{"formula": "Rb₂LaNb₂O₇Cl", "sg": "P4/mmm, no. 123", "xc": "r²SCAN shifted to the HSE06 gap", "direct absorption onset at α = 1 μm⁻¹ [eV]": 4.16, "theoretical offset of the absorption onset above the band gap [eV]": 1.26, "direct absorption onset at α = 10 μm⁻¹ [eV]": 5.10, "α_direct at λ = 589 nm [per μm]": 0.00, "theoretical maximum power conversion efficiency of a 0.5 μm thick solar cell from direct absorption [%]": 0.2}
{"formula": "LiBiW₂O₈", "sg": "P2/c, no. 13", "xc": "r²SCAN shifted to the HSE06 gap", "direct absorption onset at α = 1 μm⁻¹ [eV]": 3.52, "theoretical offset of the absorption onset above the band gap [eV]": 0.17, "direct absorption onset at α = 10 μm⁻¹ [eV]": 4.20, "α_direct at λ = 589 nm [per μm]": 0.00, "theoretical maximum power conversion efficiency of a 0.5 μm thick solar cell from direct absorption [%]": 1.2}
{"formula": "Na3MgHP2O8", "sg": "P-1", "xc": "r²SCAN shifted to the HSE06 gap", "direct absorption onset at α = 1 μm⁻¹ [eV]": 8.22, "theoretical offset of the absorption onset above the band gap [eV]": 1.28, "direct absorption onset at α = 10 μm⁻¹ [eV]": 8.72, "α_direct at λ = 589 nm [per μm]": 0.00, "theoretical maximum power conversion efficiency of a 0.5 μm thick solar cell from direct absorption [%]": 0.0}
{"formula": "SrCaS₂", "sg": "P4/mmm, no. 123", "xc": "r²SCAN+rVV10 shifted to the HSE06 gap", "direct absorption onset at α = 1 μm⁻¹ [eV]": 3.91, "theoretical offset of the absorption onset above the band gap [eV]": 0.50, "direct absorption onset at α = 10 μm⁻¹ [eV]": 4.18, "α_direct at λ = 589 nm [per μm]": 0.00, "theoretical maximum power conversion efficiency of a 0.5 μm thick solar cell from direct absorption [%]": 0.2}
{"formula": "LaAgP₄O₁₂", "sg": "P2₁/c, no. 14", "xc": "r²SCAN shifted to the HSE06 gap", "direct absorption onset at α = 1 μm⁻¹ [eV]": 6.28, "theoretical offset of the absorption onset above the band gap [eV]": 0.51, "direct absorption onset at α = 10 μm⁻¹ [eV]": 7.72, "α_direct at λ = 589 nm [per μm]": 0.00, "theoretical maximum power conversion efficiency of a 0.5 μm thick solar cell from direct absorption [%]": 0.0}
{"formula": "Ag(NH₃)Br", "sg": "P2₁/m, no. 11", "xc": "r²SCAN+rVV10 shifted to the HSE06 gap", "direct absorption onset at α = 1 μm⁻¹ [eV]": 3.88, "theoretical offset of the absorption onset above the band gap [eV]": 0.31, "direct absorption onset at α = 10 μm⁻¹ [eV]": 5.08, "α_direct at λ = 589 nm [per μm]": 0.00, "theoretical maximum power conversion efficiency of a 0.5 μm thick solar cell from direct absorption [%]": 0.2}
{"formula": "C₂₈H₃₂Br₂CuN₈O₂", "sg": "P-1, no. 2", "xc": "r²SCAN+rVV10 shifted to the HSE06 gap", "direct absorption onset at α = 1 μm⁻¹ [eV]": 5.75, "theoretical offset of the absorption onset above the band gap [eV]": 1.77, "direct absorption onset at α = 10 μm⁻¹ [eV]": 6.33, "α_direct at λ = 589 nm [per μm]": 0.00, "theoretical maximum power conversion efficiency of a 0.5 μm thick solar cell from direct absorption [%]": 0.0}
{"formula": "Pa₆UN₁₂", "sg": "R-3, no. 148", "xc": "r²SCAN shifted to the HSE06 gap", "direct absorption onset at α = 1 μm⁻¹ [eV]": 2.88, "theoretical offset of the absorption onset above the band gap [eV]": 0.11, "direct absorption onset at α = 10 μm⁻¹ [eV]": 3.38, "α_direct at λ = 589 nm [per μm]": 0.00, "theoretical maximum power conversion efficiency of a 0.5 μm thick solar cell from direct absorption [%]": 5.8}